First-principles data

We ran harmonic transition-state theory on r²SCAN+rVV10//rev-vdW-DF2 on the elementary step CCCC(CF)O* → CCCC(C)O* + F* on the Al/Cu-terminated θ-CuAl2(101) surface (remark: the same calculation in rev-vdW-DF2 missed its lab check on barriers; a lower minimum than the products' lies just after the saddle; the barrier may be far too high, as the top wasn't joined to the reactant; no saddle, as the path falls straight to the products) and found that its log10(k_rev/s⁻¹) at 300 °C, per site at unit coverages is -10.6.

When SiH3Cl(ads) → SiH3(ads) + Cl(ads) on Si-terminated Mo3Si(110), N(CH3)2-precovered at 3.7 nm⁻² (A = 1.35 nm²) is calculated with harmonic transition-state theory on rev-vdW-DF2 (remark: this method missed its lab check on clean surfaces' barriers; the layer rearranges into a higher form than its reference, and a lower one may exist; the search may have missed a lower arrangement of the layer), the log10(k_rev/s⁻¹) at 300 °C, per site at unit coverages is 11.0 and the log10(reaction probability per collision from the gas) at 300 °C, site blocking by the layer ignored is 0.0.

When the reaction Ni(EtCp)* → Ni(cyclo[C(CHCH3)CHCHCHCH])* + H* on Ni/Si-terminated NiSi(010) (axes b < a < c) is calculated with harmonic transition-state theory on optB88-vdW//rev-vdW-DF2 (remark: the same calculation in rev-vdW-DF2 missed its lab check on barriers; a bond is so stretched that an adsorbate may be little more than its pieces; the barrier may be too low, as DFT didn't follow the whole path), the log10(k_rev/s⁻¹) at 300 °C, per site at unit coverages is 4.4.

When SiCl4(ads) → SiCl3(ads) + Cl(ads) on the Mo(111) surface is calculated with harmonic transition-state theory on rev-vdW-DF2 (remark: this method missed its lab check on barriers; it probably has a faster way to split; no saddle, as the path falls straight to the products; a reactant or product has no intact minimum; further bonds break past the saddle), the log10(k_rev/s⁻¹) at 300 °C, per site at unit coverages is -12.0.

We ran harmonic transition-state theory on r²SCAN+rVV10//rev-vdW-DF2 on the reaction SiH3Cl* → SiH3* + Cl* on Si-terminated tetragonal WSi2(112) precovered with 16.9 F per nm² (1.24 nm² cell) (remark: the same calculation in rev-vdW-DF2 missed its lab check on clean surfaces' barriers; the surface itself rearranges; the layer rearranges into a higher form than its reference, and a lower one may exist; the layer has a lower arrangement that the search missed; may include a further rebuilding of the surface) and found that its log10(k_rev/s⁻¹) at 300 °C, per site at unit coverages is -16.8.

When CH3CH2CH3* scission to CH3CH2CH2* + H* on Si-terminated ZrSi2 (021) (axis convention c < a < b) is calculated with harmonic transition-state theory on RPBE//rev-vdW-DF2 (remark: the barrier may be too low, as DFT didn't follow the whole path), the log10(k_rev/s⁻¹) at 300 °C, per site at unit coverages is -4.2 and the log10 of the reaction probability per gas-surface collision at 300 °C is -18.0.

When the reaction HCHO* → CH2* + O* on Ir(111) precovered with 2.9 PF3 per nm² (1.03 nm² cell) is calculated with harmonic transition-state theory on r²SCAN+rVV10//rev-vdW-DF2 (remark: the same calculation in rev-vdW-DF2 missed its lab check on clean surfaces' barriers; an adsorbed state may be short-lived), the log10(k_rev/s⁻¹) at 300 °C, per site at unit coverages is 2.3.

We ran harmonic transition-state theory on optB88-vdW//rev-vdW-DF2 on the reaction WH2Cp2* + H* → WH2(Cp)* + CpH* on W(110) (remark: the same calculation in rev-vdW-DF2 missed its lab check on barriers; the saddle is only one stage's, and another may be higher; the barrier may be far too high, as the path may not begin at the reactant's lowest pose; DFT didn't follow the whole path) and found that its log10(k_rev/s⁻¹) at 300 °C, per site at unit coverages is 3.3.